We ran r2SCAN on YNiIr₂Si₂ in #74 and found that its energy of formation is -1.0 eV per atom.
We ran PBE on Ta3Ir7Cu10 in P4/mmm and found that its energy of formation is -0.3 eV per atom.
We ran r2SCAN+rVV10 on Tl₂HgI₄ in #62 and found that its energy of formation is -0.5 eV per atom.
When MnHfO₃ in #63 is calculated with r2SCAN+U, the energy of formation is -3.0 eV per atom.
We ran r2SCAN+U on Sr₃Mn₃Mo₂O₁₂ in #1 and found that its energy of formation is -2.5 eV per atom.
We ran r2SCAN on Mg₂Mo₃O₈ in #156 and found that its energy of formation is -2.4 eV per atom.
We ran r2SCAN+U on neodymium manganite (NdMnO₃) in #62 and found that its energy of formation is -3.0 eV per atom.
We ran r2SCAN on BaSrF4 in Pmn21 and found that its energy of formation is -4.2 eV per atom.